{"formula": "D022 TiAl3", "case": "Zr replacing Al (site 1 of 2), on 1 of 27 sublattice sites", "xc": "r²SCAN", "substitution energy [eV]": 0.48}
{"formula": "RbCaH3", "sg": "Pm-3m", "xc": "HSE", "Poisson's ratio (Hill average)": 0.185, "longitudinal speed of sound in a polycrystal [km/s]": 4.737, "transverse speed of sound in a polycrystal [km/s]": 2.944, "elastic Debye temperature [K]": 364.8}
{"formula": "LuScO2", "sg": "R-3m", "xc": "MACE-MPA-0 (machine-learned potential)", "elastic constant C44 [GPa]": 51.98, "Poisson's ratio (Hill average)": 0.296}
{"formula": "cubic pyrochlore Ca2Ta2O7", "case": "Si replacing O (next to 4 Ca), on 1 of 28 sublattice sites", "xc": "HSE", "remark": "doubtful: two programs disagree under PBEsol", "largest spin moment on one atom [μB]": 0.858}
{"formula": "tetragonal zircon BiVO4", "sg": "I41/amd", "case": "Co substituting for V, 1 in 6", "xc": "HSE", "computed gap between filled and empty levels [eV]": 0.000, "net spin moment of the cell [μB]": 4, "largest spin moment on one atom [μB]": 2.925}
{"formula": "FeIr6Pt", "sg": "P4/mmm", "case": "neutral Pt monovacancy, supercell of 32 atoms", "xc": "HISS", "density of states within about 0.4 eV of the Fermi level [states/eV per atom]": 0.651, "largest spin moment on one atom [μB]": 3.783}
{"formula": "Cs2PoI6", "sg": "Fm-3m", "case": "(111) surface, 20.3 Å film", "xc": "TM", "computed smallest direct gap [eV]": 1.715}
{"formula": "Pd2Te3", "sg": "R-3", "case": "neutral N interstitial, 40-atom cell, Pd-rich", "xc": "HSE", "remark": "doubtful: it includes the strain energy of another functional's geometry", "formation energy [eV]": 2.85}
{"formula": "AcZn2PN4", "sg": "I-42m", "case": "C substituting for N, 1 in 16", "xc": "HISS", "computed gap between filled and empty levels [eV]": 1.948, "net spin moment of the cell [μB]": 1, "largest spin moment on one atom [μB]": 0.449}
{"formula": "A15 Nb3Al", "sg": "Pm-3n", "case": "Fe substituting for Nb, 1 in 24", "xc": "GGA-PBEsol", "density of states within about 0.4 eV of the Fermi level [states/eV per atom]": 1.188}
{"formula": "TiMo3S6Se2", "sg": "Pm", "case": "neutral Mo monovacancy (site 3 of 3), supercell of 24 atoms", "xc": "vdW-DF-C09", "remark": "doubtful: the cell, or its vacuum, may be too small for this result", "density of states within about 0.4 eV of the Fermi level [states/eV per atom]": 0.509}
{"formula": "ZnTe(100)", "sg": "P4_2/mnm", "case": "film thickness 14.8 Å", "xc": "LDA", "remark": "doubtful: it includes the strain energy of another functional's geometry", "surface energy [J/m²]": 0.27, "experimental value": "ZnTe (F-43m): surface energy = 0.56 J/m² ((110) face, fracture energy, fracture experiments)"}
{"formula": "CuSbAs2", "sg": "I-42d", "case": "Bi replacing Sb, on 1 of 8 sublattice sites", "xc": "r²SCAN", "density of states within about 0.4 eV of the Fermi level [states/eV per atom]": 0.208}
{"formula": "Hf2S", "sg": "P63/mmc", "case": "Pd substituting for Hf, 2.08% Pd", "xc": "r²SCAN", "lattice constant a [Å]": 3.377, "lattice constant c [Å]": 11.76, "mean distance from the doped site to its 3 nearest neighbours [Å]": 2.768, "change in volume per atom [%]": -0.138}
{"formula": "Ta5W(100)", "sg": "Cmmm", "case": "film thickness 13.8 Å", "xc": "r²SCAN", "surface energy [J/m²]": 2.74}
{"formula": "LaMo11Ir4", "sg": "Immm", "case": "closely spaced dopants", "xc": "HSE12s", "remark": "doubtful: it includes the strain energy of another functional's geometry", "interaction energy of the pair (negative for attraction) [eV]": -0.786}
{"formula": "Ca2Pd3AgAs4", "sg": "P-4m2", "case": "Mg substituting for Ag, 1 in 4", "xc": "r²SCAN", "lattice constant a [Å]": 4.326, "lattice constant c [Å]": 10.48, "mean distance from the doped site to its 4 nearest neighbours [Å]": 2.637, "change in volume per atom [%]": 0.145}
{"formula": "tetragonal YNbO4", "sg": "I41/a", "case": "(101) surface, 4.7 Å film", "xc": "GGA-PBEsol", "computed band gap [eV]": 3.73, "experimental value": "bulk YNbO4 (C2/c): band gap = 4.1 eV"}
{"formula": "A15 V3Au", "sg": "Pm-3n", "case": "Rh replacing vanadium, on 1 of 24 sublattice sites", "xc": "rMS-RPBEl", "remark": "doubtful: it includes the strain energy of another functional's geometry", "substitution energy [eV]": -0.58}
{"formula": "Nb2VNi", "sg": "Ama2", "xc": "SevenNet-0 (machine-learned potential)", "transverse speed of sound in a polycrystal [km/s]": 2.424, "elastic Debye temperature [K]": 328.1}
{"formula": "full-Heusler NbNi2Sn", "case": "neutral antisite Sn on the Nb sublattice, supercell of 32 atoms", "xc": "OFR2", "remark": "doubtful", "density of states within about 0.4 eV of the Fermi level [states/eV per atom]": 0.609}
{"formula": "Mg3N2(10-10)", "sg": "P6_3/mmc", "case": "film thickness 9.0 Å", "xc": "vdW-DF-cx", "remark": "doubtful: it includes the strain energy of another functional's geometry", "surface energy [J/m²]": 1.49}
{"formula": "BaPt4Si4", "case": "(100) film, about 13 Å thick (on the ordered crystal's own axes), with Ir for the outermost Pt", "xc": "GGA-PBEsol", "mean distance to the nearest neighbour [Å]": 2.459, "height between the outermost atoms [Å]": 11.10, "distance from a replaced site to the nearest atom of the rest of the film [Å]": 2.283}
{"formula": "Ga2NP", "sg": "R3m", "case": "Al replacing Ga (next to 4 N), on 1 of 16 sublattice sites", "xc": "vdW-DF-cx", "remark": "doubtful: it includes the strain energy of another functional's geometry", "substitution energy [eV]": -1.50}